DFT results

Q: What does HSEsol give for the (100) surface plane of ordered TlBr0.8I0.2 [No. 12] (13.5 Å film)?
A: The electron affinity is 2.8 eV.

Q: What does LDA give for the (100) surface of K2CdCl4 [C2/m] (22.9 Å film)?
A: The electron affinity is 2.9 eV.